First-principles data

compound & case & theory & remark & forward barrier [eV] & reverse barrier [eV] \\
\hline
O vacancy near the nitrided SiO$_2$/4H-SiC interface (polar faces) & 2.3 Å into the amorphous SiO2 from interface 1, the Si face, (0001), of 4H-SiC against nitrided SiO2, total charge 0, reaction: among the atoms of Si-Si + HF, a step that breaks Si-Si and F-H and forms Si-H, Si-H and Si-F & DFT-r2SCAN & one path at one site in one model; a more direct path may be much lower; not checked against measurements & 1.57 & 1.42 \\